Crystal; Case; Theory; Remark; Result
Al2O3-on-GaN heterostructure with (0001) substrate orientation; "O atom (bonded to 1 H at 1.00 Å, 1 Al at 1.84 Å and 1 Ga at 1.93 Å; bonded to the added H; 0.8 Å into the amorphous Al2O3 from the interface at the Ga face (0001) of GaN) at an O vacancy with added 2 H (charge +4; 1.7 Å into the amorphous Al2O3 from the interface at the Ga face (0001) of GaN) in a stack"; r2SCAN ΔSCF on HSE06 geometries; "atoms' shifts narrowly missed their lab check; one small model of the interface; the glass has partly ordered; includes a wider rearrangement of the stack; the passivant doesn't stay bonded at the defect"; core-level O 1s binding-energy shift (relative to the mean line inside the amorphous Al2O3 without the defect) 2.20 eV
monoclinic hafnium oxide; substitutional bromine impurity at the oxygen site, charge -1, on the O site with 3 Hf at 2.04 to 2.14 Å, atom: O with 3 Hf at 2.01 to 2.20 Å and 1 Br at 2.60 Å, 2.6 Å from the defect; r2SCAN ΔSCF; such values missed their lab check; "core-level O 1s binding-energy shift (relative to the same site in the perfect crystal) -0.62 eV; core-level O 1s binding-energy shift (relative to the mean over O's sites in the perfect crystal) -0.86 eV; initial-state part of the O 1s shift (relative to the same site in the perfect crystal) -0.39 eV; final-state (screening) part of the O 1s shift (relative to the same site in the perfect crystal) -0.23 eV"